HSE06 ΔSCF on r2SCAN geometries gives Si-site Ga complexed with Si-site Mg in alpha-quartz SiO2 (space group No. 154) (charge -1, atom: Mg with 4 O at 1.81 to 2.02 Å, part of the defect) (remark: such values missed their lab check, which had only other elements; the frozen core may make Mg's shifts 10 to 20% too large) a core-level Mg 2p binding-energy shift (relative to Mg on Si's site at charge -2) of 2.98 eV.